Computed values

| crystal | case | theory | remark | result |
|---|---|---|---|---|
| a-Al2O3 with OH coverage of 7.2 nm⁻² | C atom (bonded to H and 2 C; one of 3 alike) of intact adsorbed pyridine, coverage 0.90 × 10¹⁴ cm⁻² | HSE06 ΔSCF on r2SCAN+rVV10 geometries | not checked against measurements; one small patch, and a learned potential made the glass; the surface is metastable, as it has a lower form | core-level C 1s binding-energy shift (relative to C bonded to H and 2 C in gaseous pyridine, 1.39 and 1.39 Å from its heavy neighbours) 0.35 eV |
| hydroxylated monoclinic HfO2(-111) surface (2.3 terminal OH/nm², 2.3 bridging OH/nm²) | C atom (bonded to 3 H and Al; C-Al 1.98 Å) of intact adsorbed AlMe2Cl, coverage 0.76 × 10¹⁴ cm⁻² | PBEsol ΔSCF on r2SCAN+rVV10 geometries | not checked against measurements | chemical shift of the carbon 1s binding energy relative to carbon bound to 3 H and Al in vapour-phase dimethylaluminium chloride -1.64 eV |
| Ru(0001) with a quarter monolayer of atomic oxygen adsorbed at hcp hollows in a (2×2) arrangement | C atom (bonded to 3 H and Al; one of 2 alike) of intact adsorbed AlMe2Cl, coverage 0.99 × 10¹⁴ cm⁻² | RPBE ΔSCF on r2SCAN+rVV10 geometries | not checked against measurements | C 1s binding energy shift relative to C bonded to 3 H and Al in gas-phase AlMe2Cl, with the work function of the adsorbate-free surface added -1.94 eV |
| F-terminated Si(100)-(2×1) (one F per dimer atom) | C atom (in C5H5N; bonded to H, C and N) of reacted pyridine (inserted into a surface Si-Si bond), coverage 0.85 × 10¹⁴ cm⁻² | HSE06 ΔSCF on r2SCAN+rVV10 geometries | not checked against measurements; other products may be lower | core-level C 1s binding-energy shift (relative to C bonded to H, N and C in gaseous pyridine) -0.39 eV |
| Ir(111) slab with a p(2×2) array of O adatoms in threefold fcc positions (¼ monolayer) | C atom (bonded to 3 H and C) of intact adsorbed EtOH, coverage 0.98 × 10¹⁴ cm⁻² | RPBE ΔSCF on r2SCAN+rVV10 geometries | not checked against measurements | core-level C 1s binding-energy shift (relative to C bonded to 3 H and C in gaseous EtOH, after adding the adsorbate-free surface's work function) -0.74 eV |
| β-Si3N4(0001) slab terminated by 6.0 NH2 and 6.0 NH per square nanometer of surface | C atom (bonded to 2 H, C and Al; one of 3 alike) of intact adsorbed AlEt3, coverage 0.67 × 10¹⁴ cm⁻² | r2SCAN ΔSCF on r2SCAN+rVV10 geometries | not checked against measurements | C 1s CLS (ref. C bonded to 2 H, C and Al in AlEt3 gas) -2.38 eV; initial-state part of the C 1s shift (relative to C bonded to 2 H, C and Al in gaseous AlEt3) -1.51 eV; final-state (screening) part of the C 1s shift (relative to C bonded to 2 H, C and Al in gaseous AlEt3) -0.87 eV |
| bare Mo(110) slab | C atom (bonded to 3 H and N; one of 8 alike) of intact adsorbed Hf(NMe2)4, coverage 0.89 × 10¹⁴ cm⁻² | r2SCAN ΔSCF on r2SCAN+rVV10 geometries | not checked against measurements; the hole is probably overscreened in this small cell; a charge-transfer final state, so the main line may lie higher | C 1s core-level shift relative to C bonded to 3 H and N in gas-phase Hf(NMe2)4 (adsorbate-free surface's work function added) 0.24 eV; final-state (screening) part of the C 1s shift (relative to C bonded to 3 H and N in gaseous Hf(NMe2)4, after adding the adsorbate-free surface's work function) -1.52 eV |
| a-SiO2 with OH coverage of 4.1 nm⁻² | C atom (in C3H8HfN; bonded to 3 H and N) of the adsorbed product of the step O-H* + (O)2Hf(NEtMe)2* → (O)3Hf(NEtMe)* + HNEtMe (earlier: Hf(NEtMe)4 binds at O-H and loses NEtMe as HNEtMe, then the grafted group loses NEtMe as HNEtMe to another O-H), coverage 0.69 × 10¹⁴ cm⁻² | r2SCAN ΔSCF on r2SCAN+rVV10 geometries | not checked against measurements; one small patch, and a learned potential made the glass; the surface is metastable, as it has a lower form; the product may have lower forms | C 1s BE shift with respect to C attached to 3 H and one N in gas-phase tetrakis(ethylmethylamino)hafnium 0.59 eV; initial-state C 1s CLS (ref. C bound to 3 H and N in TEMAH gas) 0.86 eV; C 1s final-state shift vs. C bonded to 3 H and N in TEMAHf vapor -0.27 eV |
| Si0.5Ge0.5(100)-2×1 with 1 ML of H (one on every dimer atom) | C atom (in C6H18N3Sn; bonded to 3 H and N; one of 6 alike) of reacted Sn(NMe2)4 (split into C6H18N3Sn (on Ge) and C2H6N (on Si)), coverage 0.82 × 10¹⁴ cm⁻² | r2SCAN ΔSCF on r2SCAN+rVV10 geometries | not checked against measurements; one random arrangement of the alloy; other products may be lower | shift in C 1s binding energy from that of C bonded to 3 H and N in tetrakis(dimethylamido)tin(IV) vapour -1.12 eV; initial-state component of the C 1s chemical shift with respect to C with one N and 3 H neighbours in tetrakis(dimethylamido)tin(IV) vapour 0.29 eV; final-state (screening) part of the C 1s shift (relative to C bonded to 3 H and N in gaseous Sn(NMe2)4) -1.41 eV |
| bare wurtzite ZnO(10-10) | C atom (in C2H6N; bonded to 3 H and N; C-N 1.42 Å) of the adsorbed product of the step Hf(NMe2)4 → Hf(NMe2)3* + NMe2*, coverage 0.75 per nm² | PBEsol ΔSCF on r2SCAN+rVV10 geometries | not checked against measurements; the product may have lower forms | core-level shift (CLS) of C 1s referenced to the C atom with 3 H and one N as nearest neighbors in an isolated Hf(NMe2)4 molecule -0.64 eV |
| a-InGaZnO4 with OH coverage of 6.9 nm⁻² | C atom (in C10H14InO4; bonded to O and 2 C; one of 4 alike) of the adsorbed product of the step O-H* + In(acac)3 → O-In(acac)2* + Hacac, coverage 0.86 × 10¹⁴ cm⁻² | HSE06 ΔSCF on r2SCAN+rVV10 geometries | not checked against measurements; one small patch, and a learned potential made the glass; the surface is metastable, as it has a lower form; the product may have lower forms; less sure, as electrons probably drifted into a level that the hole pulls down | core-level C 1s binding-energy shift (relative to C bonded to O and 2 C in gaseous In(acac)3) -0.14 eV |
| bare RuAl(110) | C atom (bonded to 3 F, and to Ru of the surface) of intact adsorbed CF3, coverage 1.00 per nm² | RPBE ΔSCF on r2SCAN+rVV10 geometries | not checked against measurements; at best metastable, as a reacted form is lower | C 1s CLS relative to C coordinated to 4 H in an isolated CH4 molecule, with the pre-adsorption surface work function added 2.84 eV |